Computed values

Zr2Ga3 (Fdd2) | r2SCAN+rVV10 | ΔH_f: -0.71 eV atom⁻¹
Lu7HfW8O32 (lutetium hafnium tungsten oxide) (P1) | r2SCAN+U | ΔH_f: -2.93 eV atom⁻¹
ScZr3N (scandium zirconium nitride) (Pmn21) | r²SCAN | ΔH_f: -0.81 eV atom⁻¹
zinc-blende silicon carbide | r²SCAN | ΔH_f: -0.30 eV atom⁻¹; vs measured: formation enthalpy = -65.3 kJ/mol (β, cubic, 298 K)
CaBe2P2 (calcium beryllium phosphide) (P-3m1) | r²SCAN | ΔH_f: -0.86 eV atom⁻¹
WCoB (Pnma) | r²SCAN | ΔH_f: -0.37 eV atom⁻¹
Lu4MnS7 (lutetium manganese sulfide) (C2/m) | r²SCAN | ΔH_f: -2.07 eV atom⁻¹
ScInS3 (I41md) | r²SCAN | ΔH_f: -1.46 eV atom⁻¹